Calculations on the gas-phase abstraction CuCl + H → Cu + HCl with ωB97X-D3(BJ) yield a reacting Cu-Cl bond length in reactant 1 of 2.08 angstrom, a MBO of the reacting Cu–Cl bond in reactant 1 of 0.94 and a first reactant's Hirshfeld charge on copper of 0.42 e. With PBE0-D3(BJ), we obtain for gaseous CuCl(CNMe) (CNMe: methyl isocyanide) a Cu-Cl bond distance, center to ligand of 2.069 angstrom, a Cu-C bond distance, center to ligand of 1.803 angstrom, a q(Cu) of the central atom, IAO of 0.62 e and a Bader partial charge on the Cu centre of 0.58 e. With ωB97X-D3(BJ), we obtain for the activated complex of the gas-phase reaction in which Si2Cl6 silylates CuCl to yield Cu(SiCl3) and SiCl4 (reaction path with 2S+1 = 1) a Cu-Cl distance (breaking bond) of 2.12 angstrom, a Mayer bond order of the breaking Cu–Cl bond of 0.80, a scissile Si–Si bond length of 3.41 angstrom, a Mayer bond order of the breaking Si-Si bond of 0.11, a Cu-Si distance (forming bond) of 2.23 angstrom and a BO_Mayer(Cu–Si) of the forming bond of 0.83. With PBE0-D3(BJ), we obtain for gaseous CuCl(OH2) a Cu-Cl bond distance, center to ligand of 2.051 angstrom, a Cu-O bond distance, center to ligand of 1.928 angstrom, a q(Cu) of the central atom, IAO of 0.54 e and a Bader partial charge on the Cu centre of 0.54 e. Calculations on the gas-phase formation of Cu(HCOO) and HCl from CuCl and HCOOH by protonolysis with ωB97X-D3(BJ) yield a reacting Cu-Cl bond length in reactant 1 of 2.08 angstrom, a MBO of the reacting Cu–Cl bond in reactant 1 of 0.94, a first reactant's Hirshfeld charge on copper of 0.42 e, a length of the reacting H–O bond in the second reactant of 0.97 angstrom and a Mayer bond order (MBO) of the reactive H–O bond in the second reactant of 0.95. Calculations on gaseous CuCl(SMe2)⁺ (doublet, cation of: chloro(dimethyl sulfide)copper) with ωB97X-D3(BJ) yield a Cu–Cl interatomic distance of 2.058 angstrom, a Cu–S interatomic distance of 2.203 angstrom and an angle between the Cu–Cl and Cu–S bonds of 118 °. With ωB97X-D3(BJ), we obtain for the gas-phase silylation reaction CuCl + Si2H6 → Cu(SiH3) + SiH3Cl a reacting Cu-Cl bond length in reactant 1 of 2.08 angstrom, a MBO of the reacting Cu–Cl bond in reactant 1 of 0.94, a first reactant's Hirshfeld charge on copper of 0.42 e, a silicon-silicon internuclear separation in the reacting bond of the second reactant of 2.33 angstrom, a bond order (Mayer) of the second reactant's Si-Si bond involved in the reaction of 0.95 and a Hirshfeld charge of the reacting Si atom in the second reactant of 0.2 e. With ωB97X-D3(BJ), we obtain for gaseous CuCl(PF3) (name: chloro(trifluorophosphine)copper) a Cu–Cl interatomic distance of 2.087 angstrom, a Cu–P interatomic distance of 2.129 angstrom and an angle between the Cu–Cl and Cu–P bonds of 180 °.